Computed values

Calculations on the reaction Ge-Se + HCl → Ge-Cl + H-Se of one molecule with one Ge-Se bond in amorphous GeSe2 (at one 2.38 Å bond picked as typical, with the attacked Ge bonded to 4 Se, and the leaving Se to 2 Ge at an angle of 80° to the bond, in the product) with r2SCAN+rVV10 (remark: a learned potential made the glass) yield a Ge–Se distance (attacked atom to leaving atom) of 3.38 Å, a Ge–Cl distance (attacked atom to the molecule's Cl) of 2.19 Å, a d(Cl_molecule–H_transferred) of 4.58 Å and a distance d(Se–H) between the leaving and transferred atoms of 1.48 Å.